According to DFT (r2SCAN), monoclinic VCu3Ba2S6 [C2/c, #15] has a bandgap pressure coefficient αP of 0.5 meV/GPa, a computed ∂Eg/∂(ln V) of -0.02 eV, a computed slope of the minimum direct gap vs. ln(V/V0) of -0.16 eV and a B of 39.5 GPa.

At the DFT (r2SCAN) level, hexagonal YCO3F [P-62m, #189] shows a bandgap pressure coefficient αP of 20.7 meV/GPa, a computed ∂Eg/∂(ln V) of -2.71 eV, a computed slope of the minimum direct gap vs. ln(V/V0) of -2.07 eV and a B of 131 GPa.

At the r²SCAN+rVV10 level, tetragonal Cs2TeBr4Cl2 [I4/mmm, #139] shows a bandgap pressure coefficient αP of -145 meV/GPa, a computed ∂Eg/∂(ln V) of 2.22 eV, a computed slope of the minimum direct gap vs. ln(V/V0) of 1.18 eV and a B of 15.3 GPa.

At the r²SCAN+rVV10 level, tetragonal YBaSe2F [P4/mmm, #123] shows a bandgap pressure coefficient αP of -20.6 meV/GPa, a computed ∂Eg/∂(ln V) of 1.27 eV, a computed slope of the minimum direct gap vs. ln(V/V0) of 0.54 eV and a B of 61.6 GPa.